Simulation summary

With PBEsol on HSE06 geometries, we obtain for interstitial Cr in zinc-blende SiGe [F-43m] (an ordered alloy, charge +1, spin 5/2, about Td symmetry, nucleus: Ge with 4 Si at 2.39 to 2.40 Å, 4.9 Å from the atom with the most spin, mean of 4 alike) (remark: the isotropic part lacks core polarization) an isotropic ⁷³Ge hyperfine constant of -1.98 MHz and a ⁷³Ge axial hyperfine parameter b (defined by A∥ = a + 2b) of -0.18 MHz.
Calculations on NbSi2 [P6_222] (C40 structure, (0001)[01-10] shear, all other stress components relaxed) with GGA-PBEsol yield a true stress in shear at 1.4% strain of 1.93 GPa, a true stress in shear at 3.5% strain of 4.81 GPa, a true stress in shear at 7% strain of 9.50 GPa, a true stress in shear at 10.5% strain of 13.9 GPa, a true stress in shear at 14% strain of 17.7 GPa and a true stress in shear at 17.5% strain of 20.6 GPa.
With r²SCAN, we obtain for AlMo3 [Pm-3n] (Cr3Si structure, under uniaxial tensile stress along [110]) a transverse strain perpendicular to the loading direction and to [001] at 15% tensile strain of -4.8 %, a transverse strain perpendicular to the loading direction and to [001] at 17.5% tensile strain of -5.5 %, a transverse strain perpendicular to the loading direction and to [001] at 20% tensile strain of -6.1 %, a transverse strain perpendicular to the loading direction and to [001] at 22.5% tensile strain of -6.8 %, a transverse strain perpendicular to the loading direction and to [001] at 25% tensile strain of -7.3 % and a transverse strain perpendicular to the loading direction and to [001] at 27.5% tensile strain of -7.9 %.
Calculations on a V_N–F complex near the SiO2/polar GaN interface (d = 5.9 Å into GaN, interface 2: N-polar GaN(000-1)/SiO2) with TASK (remark: one site in one model; a metastable level in HSE06; the same calculation in HSE06 missed its lab check) yield an E(+2/+1) − EV, with EV of GaN of 2.73 eV and an E(+1/0) − EV, with EV of GaN of 2.07 eV.
With HSE06//r2SCAN+rVV10, we obtain for the reaction O(surface) + 2 HBr(g) → 2 Br(surface) + H2O(g) on initially bare rutile TiO2(110), after replacing 5.2 O per nm² by 2 Br each (1.15 nm² cell) (remark: not checked against measurements; a rebuilt layer, which a real surface needn't reach; sensitive to the slab's thickness) an incremental reaction energy, averaged from 3.5 per nm² up to this coverage of 0.19 eV.
With PBEsol on HSE06 geometries, we obtain for a substitutional calcium impurity at the gallium site in hexagonal GaN (charge +1, spin 1, about Cs symmetry, nucleus: N with 4 Ga at 1.93 to 1.96 Å, 2.91 Å from the atom with the most spin, mean of 2 alike) an isotropic hyperfine parameter A_iso of ¹⁴N of 0.78 MHz, a ¹⁴N dipolar HFCC A_dip (A∥ = A_iso + 2A_dip) of 1.30 MHz, a CQ(¹⁴N) of 0.31 MHz and an integrated spin magnetization in the atom's Voronoi volume of 0.058 electrons.
With HSE06-D3(BJ)//r2SCAN+rVV10, we obtain for the ligand transfer F* + AlCl2(CH3) → Cl* + AlFCl(CH3), which hands Cl to a top Sc atom (originally bonded to 5 F) on fivefold site of ScF3(100) (1.62 nm² surface cell) (remark: not checked against measurements) an energy of the most strongly bound state found relative to the separated reactants of -3.25 eV and an energy change from the most tightly bound state found to the separated products of 3.13 eV.
With PBEsol on r2SCAN geometries, we obtain for a substitutional silver impurity at the aluminum site in AlTi2N [P6_3/mmc] (remark: not checked against measurements) a defect formation energy of dissolved Ag, chemical potentials fixed by bulk Ag and bulk Al of 0.98 eV.
With transition-state theory on rev-vdW-DF2//r2SCAN+rVV10, we obtain for the reaction O-SiH2(NEt2)* + NH3 → O-SiH(NH2)(NEt2)* + H2 (co-reactant's ligand exchange; following O-H* + SiH2(NEt2)2 → O-SiH2(NEt2)* + HNEt2; the grafted Si is bonded to one O of the surface) on α-cristobalite SiO2(101) with 4.9 single silanols per nm² (1.63 nm² cell) (remark: r2SCAN+rVV10 missed its lab check on barriers; a higher saddle may lie on the way) a log10 reaction rate (s⁻¹ per free site, from the gas, 1 Torr, 100 °C) of -7.8, a log10 reaction rate (s⁻¹ per free site, from the gas, 1 Torr, 200 °C) of -5.8, a log10 reaction rate (s⁻¹ per free site, from the gas, 1 Torr, 300 °C) of -4.5, a log10 reaction rate (s⁻¹ per free site, from the gas, 1 Torr, 400 °C) of -3.6, a log_10 k(100 °C) for barrier crossing by the adsorbed reactant (k in s⁻¹) of -5.2 and a log_10 k(200 °C) for barrier crossing by the adsorbed reactant (k in s⁻¹) of -1.7.
Calculations on an O atom (bonded to 2 Ga; 3.89 Å from the defect) at an O vacancy (charge +2; the missing O was bonded to 3 Ga; nearest metals Ga at 1.8 Å, Ga at 2.5 Å, Ga at 2.5 Å, Ga at 2.5 Å and Ga at 3.1 Å) in Ga2O3 (amorphous) with r²SCAN (remark: not checked against measurements; a learned potential made the glass; includes a lasting rearrangement of the glass; without the cell's charged background, about 0.2 eV higher per unit of positive charge; with the core hole its sign may differ) yield an initial-state O 1s core-level binding energy shift relative to the O average in the defect-free film of -0.76 eV and an O 1s binding energy shift without final-state effects, relative to the same atom in the absence of the defect of -0.01 eV.
With RPBE at r2SCAN's lattice, we obtain for the complex formed by hydrogen in an interstitial position and a substitutional aluminum impurity at the lanthanum site in hexagonal La2O3 (defect charge -1, Cs point symmetry) an average H–La bond length (3 bonds of the defect H, 70-site supercell, single k-point) of 2.530 angstrom and an average Al–O bond length (4 bonds of the defect Al, 70-site supercell, single k-point) of 1.806 angstrom.
Calculations on a Ge dangling bond (backed by three Ge) near the interface of GeO2 on Ge(001) (0.9 Å into the Ge from interface 1, total charge +1, reaction: Ge-H → bare Ge + H in a nearby bond) with HSE06 + transition-state theory with a kT/h prefactor (remark: one path at one site in one model; a carrier stays in the bands, so the reacting atoms have another charge; not checked against measurements) yield a base-10 logarithm of the zero-point-corrected forward rate in s⁻¹ at 125 °C of -12.0, a base-10 logarithm of the zero-point-corrected forward rate in s⁻¹ at 400 °C of -1.6, a log10(k_reverse [s⁻¹]) at 125 °C, incl. ZPE of 4.5 and a log10(k_reverse [s⁻¹]) at 400 °C, incl. ZPE of 8.1.